DFT results

Crystal	Case	Functional	Remark	Co 2p3/2 core-level binding energy relative to EF (calibrated against one experimental peak) [eV]
clean Co(0001)	surface Co atom (bonded to 9 Co, and to C of the adsorbate; 0.1 Å above the adsorbate-free surface's top heavy atom) beside intact adsorbed W(CO)6, coverage 1.19 × 10¹⁴ cm⁻²	r2SCAN ΔSCF on r2SCAN+rVV10 geometries	its lab check passed, but had no case like this; its calibration, in a metal, may not carry over; at best metastable, as a reacted form is lower; about the mean of a spin-split line	778.48